Relaxed structures from a DFT study of interstitial H near the interface of HfO2 on In-terminated InP(001)

They can include metastable forms and reference structures, such as a clean host or a free molecule. Learned potentials proposed many of the starting structures, and made any amorphous part.

A periodic cell (H3Hf40In48O91P40, charge -1), relaxed in r2SCAN:
222
Lattice="11.8136 0 0 0 11.8136 0 -0.8021 0.7051 27.9106" pbc="T T T"
In 9.248 5.507 0.127
O 1.357 1.631 0.216
In 11.669 8.809 0.252
In 5.26 9.303 0.264
In 8.687 0.112 0.616
In 11.519 3.092 0.756
In 2.725 0.122 1.19
P 7.316 4.434 1.405
P 10.021 7.469 1.645
P 3.898 7.676 1.585
P 1.308 4.782 1.74
P 6.902 10.513 1.839
P 4.304 1.882 1.921
In 4.786 5.216 1.989
P 0.995 10.368 1.996
P 10.005 1.621 2.136
In 8.471 8.964 3.099
In 11.517 6.054 3.238
In 8.423 3.171 3.33
In 5.55 0.17 3.393
In 2.6 3.268 3.365
In 2.59 8.93 3.361
In 11.441 11.898 3.498
H 6.257 6.73 4.154
P 4.209 4.751 4.694
P 1.179 1.637 4.793
P 7.026 1.658 4.845
P 9.976 4.625 4.763
P 1.106 7.498 4.831
P 7.132 7.607 4.845
P 9.895 10.366 4.782
P 4.046 10.476 4.822
In 11.454 3.108 6.22
In 5.497 3.186 6.208
In 2.662 6.033 6.228
In 8.516 11.947 6.246
In 2.6 0.162 6.303
In 8.536 6.033 6.31
In 5.538 9.024 6.291
In 11.448 8.992 6.268
P 10.013 1.595 7.725
P 4.083 1.68 7.725
P 1.119 4.601 7.692
P 7.066 10.47 7.74
P 7.007 4.581 7.76
P 4.071 7.538 7.764
P 9.992 7.532 7.763
P 1.097 10.495 7.751
In 5.579 11.991 9.123
In 8.52 3.082 9.169
In 2.585 3.155 9.173
In 5.545 6.072 9.248
In 11.489 6.066 9.2
In 2.578 9.018 9.217
In 8.537 9 9.241
In 11.464 11.956 9.266
P 7.052 1.588 10.644
P 10.001 4.571 10.626
P 4.105 10.54 10.597
P 1.135 1.697 10.68
P 3.987 4.642 10.722
P 7.06 7.527 10.712
P 1.101 7.554 10.716
P 10.05 10.404 10.76
In 5.505 3.074 12.014
In 8.557 6.002 12.146
In 5.564 9.08 12.073
In 8.516 11.889 12.116
In 2.663 12.031 12.057
In -0.275 3.245 12.156
In 2.501 6.118 12.278
In -0.352 8.902 12.357
P 9.99 1.678 13.454
P 6.972 4.508 13.477
P 1.307 10.525 13.548
P 4.134 1.633 13.64
P 4.088 7.702 13.595
P 7.008 10.486 13.632
P 0.928 4.761 13.819
P 9.972 7.322 13.772
In 11.364 11.877 14.717
In 2.808 3.426 14.783
In 5.62 6.129 14.83
In 8.318 2.903 14.87
In 8.404 8.889 15.022
In 2.961 9.383 15.135
In 5.754 12.12 15.131
O 10.181 10.199 15.189
O 3.983 5.059 15.613
In 11.027 6.006 15.801
O 9.505 4.317 15.895
O 7.102 7.172 15.903
O 7.244 1.487 15.951
O 4.471 10.612 16.066
H 2.118 8.946 16.567
O -0.379 7.95 16.736
O 2.511 3.084 16.839
O -0.169 11.83 16.776
O 0.978 5.661 17.148
Hf 10.726 9.87 17.067
O 8.633 9.047 17.175
Hf 3.155 5.123 17.459
O 5.079 1.163 17.59
O 7.018 3.634 17.698
Hf 8.949 4.093 17.798
O 6.834 11.246 17.795
O 9.124 2.052 17.924
O 10.274 5.768 17.919
O 3.025 7.129 17.855
Hf 7.212 7.406 17.888
O -0.049 2.841 17.962
Hf 4.854 10.867 17.993
Hf 7.122 1.528 18.161
Hf 1.002 7.565 18.231
Hf 3.417 2.024 18.26
O 5.846 8.811 18.292
O 9.765 11.144 18.326
Hf 10.944 1.09 18.397
O 4.42 3.86 18.361
O 5.486 6.313 18.355
O 0.594 9.557 18.364
O 2.949 11.795 18.439
Hf 0.092 4.567 18.814
O 7.865 5.612 18.952
Hf 8.122 10.189 19.042
O 2.067 4.864 19.227
Hf 4.271 7.67 19.435
O 8.524 7.988 19.416
Hf 6.007 4.576 19.458
O 9.948 4.166 19.616
O 3.998 9.78 19.551
O 0.474 11.913 19.625
Hf 1.886 10.448 19.693
O 6.312 2.595 19.844
O -0.189 6.852 19.874
O 7.741 12.28 19.904
Hf 9.541 6.34 20.028
O 2.162 8.19 19.953
O 3.106 2.487 20.169
O 10.416 1.5 20.52
O 4.186 5.639 20.504
O 6.815 9.825 20.634
O 9.516 10.142 20.617
O 5.02 12.116 20.655
O 0.336 4.062 20.795
Hf 2.343 4.313 21.187
O 0.566 9.906 21.347
Hf 10.977 11.48 21.269
Hf 6.783 1.417 21.417
O 4.87 8.015 21.394
Hf 4.992 10.231 21.448
Hf 10.264 3.295 21.481
O 6.518 5.005 21.487
O 2.857 11.097 21.506
O 9.333 5.231 21.74
Hf 1.018 7.797 21.722
Hf 3.409 1.269 21.777
O 8.26 2.749 22.037
Hf 8.224 9.906 22.134
O 2.003 2.687 22.328
Hf 5.039 6.145 22.345
O 1.855 5.992 22.362
O 5.038 2.111 22.533
O 8.221 7.984 22.503
O 6.728 11.42 22.604
O 0.456 12.272 22.624
O 9.694 11.216 22.849
O -0.47 7.736 22.91
O 2.316 8.761 22.986
O 3.948 4.538 23.058
O -0.566 3.396 23.244
Hf 7.885 4.627 23.172
Hf 1.65 10.691 23.279
O 4.648 10.195 23.432
O 2.748 0.758 23.758
Hf 0.802 2.066 23.932
O 6.543 6.068 23.857
O 4.051 6.809 24.138
O 9.12 5.959 24.313
O 8.039 9.859 24.271
O -0.034 10.026 24.309
Hf 4.644 3.022 24.434
O 6.598 3.286 24.354
Hf 2.261 5.676 24.43
O 9.011 3.447 24.544
Hf 8.061 7.753 24.493
Hf 6.262 10.919 24.622
O 2.258 3.588 24.696
O 0.224 5.914 24.743
O 10.875 0.905 24.754
O 6.009 8.461 24.779
Hf 3.764 8.809 24.806
Hf 9.893 10.807 24.823
O 5.229 0.922 24.924
Hf -0.11 8.042 24.89
Hf 10.498 4.658 25.12
O 2.486 10.378 25.133
O 7.998 12.069 25.209
O 1.976 7.634 25.29
O 9.806 8.598 25.362
Hf 7.893 2.163 25.613
Hf 5.529 6.556 25.737
O -0.009 3.213 25.816
Hf 3.42 12.104 25.792
O 1.468 1.224 25.916
O 4.97 4.626 25.935
O 4.866 10.452 26.115
O 3.752 2.4 26.43
O 7.393 6.868 26.383
Hf -0.578 1.199 26.65
Hf 1.882 3.287 26.694
O 2.186 5.263 26.66
O 4.208 7.776 26.656
O 10.67 11.078 26.776
O 9.468 2.064 26.954
O 0.126 8.169 27.039
O 9.944 5.031 27.065
O 6.745 2.171 27.265
In 1.97 7.225 27.492
O 3.142 11.641 27.749
In 5.187 3.453 27.831
H 8.563 11.164 27.869

A periodic cell (H3Hf40In48O91P40, charge -1), relaxed in r2SCAN:
222
Lattice="11.8136 0 0 0 11.8136 0 -0.8021 0.7051 27.9106" pbc="T T T"
O 1.327 1.603 0.237
In 9.132 5.524 0.183
In 11.669 8.803 0.281
In 5.245 9.264 0.262
In 8.684 11.687 0.538
In 11.515 3.085 0.782
In 2.727 0.126 1.173
P 7.134 4.484 1.515
P 10.062 7.386 1.627
P 1.321 4.804 1.671
P 4.004 7.525 1.653
H 9.802 10.344 1.657
P 6.79 10.527 1.839
P 4.304 1.911 1.876
P 9.93 1.585 2.021
P 1.05 10.343 2.01
In 8.678 9.197 2.924
In 5.694 6.105 3.026
In 11.551 6.028 3.23
In 8.433 3.141 3.309
In 2.652 3.335 3.251
In 11.44 0.129 3.436
In 5.548 0.216 3.396
In 2.652 8.902 3.352
P 7.162 7.601 4.537
P 1.227 1.695 4.701
P 9.993 4.607 4.724
P 4.221 4.726 4.691
P 7.049 1.658 4.85
P 1.124 7.501 4.81
P 9.963 10.435 4.814
P 4.065 10.487 4.801
In 8.494 6.114 6.143
In 5.657 8.967 6.12
In 2.601 0.188 6.243
In 11.493 3.113 6.175
In 5.563 3.189 6.228
In 2.689 6.085 6.225
In 11.475 9.009 6.262
In 8.549 11.956 6.264
P 10.052 1.623 7.708
P 4.092 1.69 7.687
P 1.158 4.606 7.652
P 7.061 4.636 7.709
P 9.988 7.52 7.692
P 4.144 7.58 7.699
P 7.074 10.444 7.686
P 1.13 10.518 7.726
In 8.549 3.115 9.134
In 11.499 6.076 9.145
In 5.596 11.98 9.071
In 2.605 3.159 9.155
In 5.572 6.087 9.207
In 2.624 9.032 9.17
In 8.558 8.994 9.193
In 11.484 11.961 9.247
P 7.072 1.595 10.588
P 10.031 4.586 10.602
P 4.128 10.551 10.575
P 1.153 1.704 10.662
P 4.015 4.653 10.686
P 7.084 7.532 10.685
P 1.125 7.563 10.662
P 10.062 10.401 10.726
In 5.526 3.072 11.979
In 5.586 9.082 12.048
In 2.677 12.034 12.041
In -0.26 3.247 12.142
In 8.574 6.005 12.127
In 8.526 11.893 12.081
In 2.512 6.121 12.239
In -0.334 8.899 12.322
P 9.998 1.674 13.436
P 6.986 4.504 13.455
P 1.315 10.527 13.528
P 4.153 1.639 13.617
P 4.1 7.703 13.563
P 7.024 10.487 13.612
P 0.948 4.767 13.797
P 9.986 7.322 13.757
In 11.363 11.865 14.71
In 2.825 3.43 14.772
In 5.62 6.122 14.808
In 8.319 2.889 14.858
In 8.407 8.881 15.014
In 2.969 9.377 15.113
In 5.758 12.11 15.117
O 10.183 10.188 15.187
O 3.99 5.064 15.616
In 11.022 6 15.8
O 7.238 1.482 15.949
O 9.499 4.305 15.891
O 7.095 7.163 15.893
O 4.469 10.613 16.055
H 2.118 8.921 16.534
O -0.393 7.938 16.744
O 2.514 3.078 16.825
O -0.182 11.822 16.772
O 0.968 5.649 17.148
Hf 10.719 9.861 17.068
O 8.623 9.038 17.169
Hf 3.146 5.116 17.46
O 5.069 1.157 17.601
O 7.004 3.618 17.705
Hf 8.936 4.08 17.794
O 6.824 11.239 17.8
O 9.114 2.039 17.925
O 10.267 5.752 17.918
O 3.009 7.121 17.864
Hf 7.195 7.397 17.881
O -0.045 2.822 17.967
Hf 4.844 10.858 17.991
Hf 7.11 1.517 18.17
Hf 0.988 7.551 18.241
Hf 3.402 2.015 18.259
O 5.831 8.804 18.281
O 9.759 11.127 18.335
Hf 10.934 1.077 18.399
O 4.406 3.851 18.367
O 5.471 6.306 18.365
O 0.597 9.546 18.356
O 2.937 11.784 18.437
Hf 0.081 4.549 18.815
O 7.852 5.6 18.94
Hf 8.109 10.172 19.046
O 2.053 4.849 19.227
Hf 4.256 7.665 19.444
O 8.509 7.973 19.41
Hf 5.995 4.566 19.46
O 9.932 4.151 19.613
O 3.988 9.772 19.552
O 0.461 11.897 19.625
Hf 1.878 10.436 19.698
O 6.3 2.585 19.855
O -0.205 6.847 19.881
O 7.726 12.269 19.915
Hf 9.529 6.324 20.017
O 2.148 8.18 19.964
O 3.086 2.474 20.171
O 10.4 1.488 20.52
O 4.16 5.631 20.513
O 6.802 9.8 20.63
O 9.491 10.122 20.621
O 5 12.108 20.657
O 0.318 4.054 20.799
Hf 2.323 4.296 21.192
Hf 10.955 11.463 21.263
Hf 6.767 1.406 21.427
O 4.852 8.006 21.405
O 0.544 9.89 21.352
Hf 10.242 3.284 21.486
O 6.501 5.006 21.484
Hf 4.989 10.228 21.461
O 2.839 11.081 21.514
O 9.319 5.232 21.736
Hf 0.998 7.789 21.736
Hf 3.382 1.253 21.779
O 8.242 2.75 22.037
Hf 8.203 9.894 22.147
O 1.979 2.67 22.331
Hf 5.015 6.135 22.349
O 1.82 5.974 22.375
O 5.012 2.086 22.541
O 8.196 7.981 22.537
O 6.691 11.383 22.589
O 0.433 12.26 22.617
O 9.691 11.176 22.849
O -0.467 7.727 22.95
O 2.306 8.757 22.988
O 3.918 4.521 23.06
Hf 7.867 4.634 23.169
O -0.601 3.368 23.251
Hf 1.617 10.68 23.284
O 4.642 10.194 23.449
O 2.721 0.739 23.766
Hf 0.762 2.05 23.936
O 6.517 6.06 23.864
O 4.022 6.79 24.141
O 6.557 3.305 24.323
O 9.094 5.962 24.33
O 8.016 9.855 24.305
O -0.063 10.024 24.342
Hf 4.616 3.011 24.431
Hf 2.216 5.665 24.429
Hf 8.033 7.75 24.523
O 8.974 3.464 24.561
Hf 6.254 10.943 24.645
O 2.193 3.58 24.7
O 10.885 0.87 24.769
O 0.178 5.898 24.812
O 5.979 8.434 24.797
Hf 3.744 8.804 24.797
Hf 9.857 10.81 24.836
O 5.206 0.923 24.945
Hf -0.124 8.043 24.929
O 7.987 12.174 24.974
O 2.454 10.359 25.132
Hf 10.432 4.667 25.198
O 1.959 7.602 25.285
O 9.787 8.576 25.405
Hf 7.834 2.187 25.611
Hf 5.485 6.542 25.734
Hf 3.387 12.085 25.794
O 1.435 1.214 25.93
O -0.072 3.214 25.863
O 4.944 4.609 25.95
O 4.827 10.437 26.11
O 3.706 2.378 26.421
O 7.342 6.839 26.405
Hf -0.62 1.179 26.671
Hf 1.843 3.263 26.694
O 2.216 5.228 26.688
O 4.164 7.77 26.667
O 10.532 11.083 26.836
O 9.416 1.996 26.925
O 9.806 5.006 27.137
O 0.211 8.216 27.072
H 7.769 11.17 27.169
O 6.722 2.26 27.277
In 2.004 7.17 27.514
O 3.09 11.571 27.747
In 5.133 3.446 27.823

A periodic cell (H3Hf40In48O91P40, charge -1), relaxed in r2SCAN:
222
Lattice="11.8136 0 0 0 11.8136 0 -0.8021 0.7051 27.9106" pbc="T T T"
H 9.429 10.477 0.064
O 1.325 1.633 0.217
In 9.158 5.588 0.165
In 11.722 8.811 0.224
In 5.286 9.309 0.288
In 8.709 0.161 0.599
In 11.539 3.131 0.76
In 2.719 0.15 1.169
P 7.153 4.461 1.445
P 10.073 7.511 1.595
P 3.976 7.595 1.636
P 1.327 4.854 1.665
P 6.896 10.599 1.824
P 4.291 1.947 1.854
P 1.019 10.376 1.987
P 10 1.684 2.121
In 5.545 5.995 2.913
In 8.518 9.077 3.065
In 11.548 6.1 3.215
In 8.417 3.209 3.349
In 2.616 3.349 3.257
H 8.393 6.205 3.339
In 5.522 0.238 3.395
In 2.643 8.983 3.386
In 11.475 0.154 3.487
P 7.508 7.034 4.164
P 1.238 1.711 4.734
P 10.057 4.61 4.723
P 4.154 4.752 4.712
P 7.029 1.692 4.841
P 1.118 7.544 4.809
P 4.081 10.523 4.821
P 9.903 10.452 4.761
In 5.784 8.785 5.93
In 11.504 3.117 6.193
In 5.535 3.216 6.222
In 11.442 9.042 6.237
In 2.621 0.197 6.251
In 8.578 6.028 6.259
In 2.667 6.151 6.283
In 8.489 11.963 6.289
P 10.018 1.646 7.698
P 4.072 1.731 7.701
P 1.126 4.642 7.668
P 7.005 4.658 7.74
P 9.962 7.588 7.715
P 4.11 7.671 7.709
P 6.989 10.457 7.662
P 1.092 10.552 7.711
In 8.511 3.127 9.143
In 5.587 12.009 9.068
In 2.581 3.198 9.165
In 11.47 6.118 9.16
In 5.497 6.159 9.204
In 2.568 9.049 9.174
In 8.488 9.076 9.184
In 11.451 11.99 9.241
P 7.039 1.628 10.61
P 9.995 4.614 10.595
P 4.09 10.584 10.56
P 1.123 1.732 10.659
P 3.985 4.689 10.7
P 1.074 7.599 10.689
P 7.053 7.567 10.677
P 10.034 10.431 10.727
In 5.497 3.11 11.983
In 5.547 9.115 12.03
In 2.65 12.057 12.032
In -0.293 3.275 12.132
In 8.538 6.039 12.114
In 8.502 11.923 12.077
In 2.476 6.155 12.241
In 11.432 8.928 12.333
P 9.975 1.7 13.436
P 6.961 4.537 13.457
P 1.288 10.552 13.526
P 4.126 1.662 13.612
P 4.07 7.735 13.56
P 6.999 10.509 13.6
P 0.915 4.789 13.798
P 9.95 7.341 13.76
In 11.343 11.893 14.703
In 8.293 2.917 14.848
In 2.795 3.448 14.756
In 5.594 6.157 14.794
In 8.379 8.906 15.004
In 2.942 9.406 15.107
In 5.74 12.134 15.094
O 10.16 10.214 15.181
O 3.97 5.08 15.6
In 11.012 6.011 15.778
O 7.222 1.498 15.942
O 9.488 4.321 15.886
O 7.072 7.189 15.89
O 4.46 10.631 16.046
H 2.123 8.955 16.552
O -0.393 7.952 16.726
O 2.502 3.09 16.816
O -0.188 11.833 16.767
O 0.961 5.661 17.14
Hf 10.708 9.871 17.052
O 8.616 9.051 17.164
Hf 3.138 5.122 17.442
O 5.063 1.165 17.597
O 7.001 3.629 17.697
Hf 8.934 4.092 17.786
O 3.006 7.128 17.849
O 6.82 11.246 17.792
O 9.111 2.049 17.918
O 10.262 5.768 17.914
Hf 7.192 7.407 17.871
O -0.052 2.833 17.958
Hf 4.839 10.869 17.974
Hf 7.108 1.525 18.151
Hf 3.395 2.025 18.243
Hf 0.984 7.564 18.221
O 4.403 3.858 18.349
O 5.827 8.811 18.279
O 9.754 11.138 18.326
Hf 10.93 1.086 18.387
O 5.47 6.313 18.355
O 0.58 9.556 18.353
O 2.932 11.794 18.429
Hf 0.078 4.563 18.801
O 7.85 5.61 18.935
Hf 8.109 10.184 19.033
O 2.051 4.853 19.215
Hf 5.993 4.567 19.442
Hf 4.254 7.671 19.423
O 8.508 7.985 19.404
O 3.985 9.78 19.542
O 9.933 4.16 19.604
O 0.459 11.91 19.621
Hf 1.871 10.444 19.68
O 6.299 2.588 19.843
O -0.204 6.857 19.872
O 2.147 8.188 19.946
O 7.729 12.273 19.902
Hf 9.526 6.337 20.009
O 3.091 2.479 20.159
O 10.4 1.496 20.516
O 4.161 5.628 20.501
O 6.803 9.817 20.631
O 9.502 10.132 20.614
O 5.007 12.108 20.659
O 0.319 4.061 20.787
Hf 2.326 4.301 21.172
O 0.548 9.897 21.344
Hf 10.96 11.475 21.26
Hf 6.77 1.405 21.408
O 4.857 8.005 21.384
Hf 4.978 10.222 21.44
Hf 10.25 3.292 21.471
O 6.503 4.996 21.475
O 2.838 11.089 21.498
O 9.313 5.228 21.727
Hf 0.998 7.792 21.713
Hf 3.387 1.258 21.765
O 8.246 2.743 22.036
Hf 8.213 9.899 22.129
O 1.982 2.675 22.318
Hf 5.023 6.134 22.327
O 1.832 5.98 22.358
O 5.016 2.095 22.527
O 8.213 7.977 22.504
O 6.716 11.404 22.609
O 0.442 12.263 22.618
O 9.677 11.216 22.844
O -0.468 7.716 22.926
O 2.305 8.756 22.976
O 3.924 4.525 23.054
O -0.593 3.382 23.237
Hf 7.873 4.619 23.156
Hf 1.635 10.684 23.269
O 4.626 10.187 23.426
O 2.738 0.749 23.759
O 6.532 6.064 23.846
Hf 0.769 2.062 23.92
O 4.043 6.796 24.118
O 6.571 3.271 24.325
O 9.104 5.95 24.308
O 8.045 9.843 24.273
O -0.05 10.016 24.3
Hf 4.62 2.998 24.41
Hf 2.239 5.66 24.404
Hf 8.056 7.744 24.49
O 8.984 3.444 24.557
Hf 6.251 10.886 24.622
O 10.853 0.904 24.748
O 2.211 3.577 24.686
O 0.195 5.891 24.79
O 5.996 8.466 24.777
Hf 3.742 8.796 24.791
Hf 9.889 10.798 24.816
O 5.222 0.898 24.93
Hf -0.103 8.03 24.899
O 2.464 10.361 25.128
Hf 10.442 4.666 25.178
O 7.968 12.044 25.233
O 1.976 7.593 25.261
O 9.809 8.568 25.386
Hf 7.847 2.151 25.593
Hf 5.503 6.539 25.708
O -0.051 3.22 25.837
Hf 3.405 12.083 25.788
O 1.442 1.213 25.921
O 4.961 4.609 25.918
O 4.842 10.431 26.12
O 3.728 2.377 26.398
O 7.359 6.86 26.374
Hf -0.611 1.201 26.647
O 4.175 7.748 26.643
Hf 1.861 3.265 26.682
O 2.234 5.226 26.676
O 10.665 11.075 26.761
O 9.421 2.038 26.938
O 0.24 8.206 27.036
O 9.828 5.042 27.116
O 6.735 2.233 27.267
In 2.028 7.17 27.501
In 5.134 3.463 27.798
O 3.13 11.607 27.761

A periodic cell (H3Hf40In48O91P40, charge +1), relaxed in r2SCAN:
222
Lattice="11.8136 0 0 0 11.8136 0 -0.8021 0.7051 27.9106" pbc="T T T"
In 9.15 5.587 0.136
O 1.336 1.6 0.221
In 11.689 8.821 0.216
In 5.259 9.226 0.191
H 9.716 10.495 0.443
In 8.814 0.204 0.585
In 11.546 3.121 0.702
In 2.735 0.121 1.12
P 7.153 4.473 1.465
P 10.062 7.483 1.613
P 3.974 7.551 1.607
P 1.318 4.838 1.661
P 6.923 10.573 1.66
P 4.306 1.913 1.838
P 1.049 10.353 1.98
P 10.032 1.739 2.154
In 5.551 5.986 2.883
In 8.518 9.1 2.971
In 2.624 3.315 3.212
In 11.536 6.059 3.211
In 5.631 0.218 3.271
In 2.625 8.889 3.327
In 11.5 0.142 3.442
In 8.422 3.232 3.354
H 8.16 6.485 3.703
P 7.23 7.323 4.375
P 1.255 1.689 4.714
P 4.189 4.694 4.669
P 9.937 10.414 4.701
P 4.107 10.5 4.708
P 7.044 1.664 4.805
P 10.014 4.651 4.775
P 1.115 7.511 4.797
In 2.634 0.193 6.235
In 8.57 0.163 6.183
In 11.51 3.109 6.179
In 5.551 3.172 6.203
In 2.66 6.067 6.188
In 11.459 9.03 6.216
In 8.551 6.063 6.318
In 5.369 9.258 6.481
P 10.052 1.608 7.677
P 4.105 1.688 7.686
P 1.161 4.609 7.651
P 7.023 4.6 7.733
P 4.084 7.523 7.747
P 10.011 7.578 7.721
P 1.132 10.519 7.682
P 7.144 10.502 7.718
In 8.559 3.092 9.138
In 5.607 12.025 9.117
In 2.608 3.161 9.157
In 11.511 6.081 9.156
In 2.565 9.041 9.207
In 11.494 11.964 9.231
In 5.581 6.072 9.261
In 8.572 8.999 9.258
P 7.089 1.609 10.615
P 1.152 1.704 10.643
P 10.027 4.587 10.581
P 4.124 10.55 10.554
P 4.005 4.65 10.694
P 7.08 7.539 10.7
P 1.107 7.562 10.683
P 10.082 10.424 10.733
In 5.524 3.083 11.996
In 2.675 12.039 12.032
In -0.258 3.252 12.129
In 8.579 5.999 12.13
In 5.572 9.094 12.06
In 8.541 11.898 12.105
In 2.511 6.126 12.256
In -0.341 8.912 12.351
P 10.006 1.693 13.433
P 6.986 4.515 13.454
P 1.317 10.537 13.519
P 4.148 1.639 13.603
P 4.095 7.708 13.564
P 7.02 10.497 13.604
P 0.938 4.77 13.784
P 9.98 7.327 13.75
In 11.368 11.88 14.702
In 2.814 3.428 14.751
In 5.617 6.128 14.811
In 8.325 2.904 14.857
In 8.4 8.888 15.004
In 2.961 9.383 15.111
In 5.754 12.122 15.112
O 10.184 10.197 15.16
O 3.977 5.066 15.59
In 11.007 6.009 15.796
O 7.24 1.492 15.929
O 9.497 4.327 15.886
O 7.096 7.173 15.881
O 4.468 10.617 16.031
H 2.111 8.947 16.536
O -0.397 7.948 16.721
O 2.498 3.08 16.801
O -0.181 11.832 16.759
Hf 10.715 9.871 17.046
O 0.949 5.654 17.13
O 8.621 9.05 17.153
Hf 3.126 5.117 17.431
O 5.062 1.162 17.566
O 6.996 3.634 17.683
Hf 8.927 4.098 17.789
O 2.998 7.123 17.837
O 6.818 11.247 17.774
O 9.108 2.056 17.907
O 10.253 5.774 17.922
Hf 7.191 7.404 17.87
O -0.057 2.838 17.951
Hf 4.839 10.863 17.965
Hf 7.107 1.528 18.14
Hf 3.397 2.02 18.229
Hf 0.977 7.558 18.221
O 4.394 3.859 18.339
O 5.466 6.312 18.344
O 5.823 8.811 18.263
O 0.581 9.552 18.341
O 9.751 11.143 18.307
Hf 10.927 1.091 18.378
O 2.934 11.79 18.417
Hf 0.067 4.562 18.802
O 7.841 5.61 18.942
Hf 8.108 10.188 19.014
O 2.041 4.861 19.206
Hf 5.983 4.568 19.436
Hf 4.247 7.668 19.411
O 8.5 7.989 19.396
O 3.981 9.777 19.53
O 9.924 4.161 19.607
O 0.453 11.908 19.61
Hf 1.867 10.445 19.668
O 6.295 2.589 19.829
O -0.212 6.861 19.878
O 2.143 8.186 19.938
O 7.728 12.276 19.886
Hf 9.514 6.342 20.016
O 3.083 2.482 20.145
O 10.397 1.502 20.506
O 4.157 5.623 20.494
O 6.799 9.823 20.614
O 9.504 10.135 20.595
O 5.004 12.11 20.643
O 0.313 4.058 20.787
Hf 2.321 4.301 21.159
Hf 10.954 11.479 21.245
O 0.543 9.898 21.338
Hf 6.769 1.404 21.392
O 4.855 8.004 21.373
Hf 4.972 10.222 21.418
Hf 10.244 3.295 21.469
O 6.493 4.993 21.477
O 2.831 11.093 21.483
Hf 3.384 1.259 21.746
O 9.304 5.222 21.731
Hf 0.982 7.793 21.697
O 8.24 2.741 22.039
Hf 8.212 9.896 22.104
O 1.977 2.677 22.31
O 1.825 5.983 22.349
Hf 5.015 6.137 22.318
O 5.01 2.1 22.515
O 8.218 7.97 22.481
O 6.722 11.412 22.598
O 0.436 12.27 22.608
O 9.667 11.225 22.828
O -0.479 7.71 22.921
O 2.299 8.754 22.967
O 3.913 4.53 23.058
Hf 7.857 4.612 23.149
Hf 1.627 10.684 23.248
O -0.607 3.402 23.259
O 4.615 10.199 23.401
O 2.743 0.757 23.745
O 6.521 6.068 23.845
Hf 0.764 2.061 23.902
O 4.032 6.799 24.118
O 8.044 9.841 24.243
O 6.553 3.276 24.323
O 9.087 5.944 24.304
O -0.06 10.015 24.282
Hf 4.608 2.998 24.385
Hf 2.223 5.665 24.382
Hf 8.047 7.744 24.463
O 8.962 3.428 24.575
Hf 6.255 10.879 24.596
O 10.835 0.916 24.735
O 2.178 3.588 24.68
O 5.992 8.477 24.75
Hf 3.731 8.81 24.75
O 0.188 5.894 24.788
Hf 9.882 10.793 24.793
O 5.24 0.91 24.925
Hf -0.119 8.034 24.886
Hf 10.435 4.659 25.144
O 2.452 10.367 25.108
O 1.965 7.598 25.26
O 7.96 12.009 25.293
O 9.796 8.569 25.377
Hf 7.809 2.136 25.582
Hf 5.491 6.555 25.695
Hf 3.408 12.085 25.755
O 1.431 1.219 25.896
O -0.085 3.233 25.885
O 4.963 4.625 25.938
O 4.831 10.435 26.07
O 3.718 2.378 26.384
O 7.34 6.885 26.374
Hf -0.611 1.187 26.626
O 4.177 7.799 26.644
Hf 1.849 3.269 26.668
O 2.232 5.223 26.689
O 10.671 11.063 26.736
O 9.397 1.991 26.962
O 0.206 8.197 27.045
O 9.801 5.041 27.109
O 6.753 2.264 27.286
In 2.004 7.174 27.463
O 3.128 11.568 27.724
In 5.125 3.463 27.774
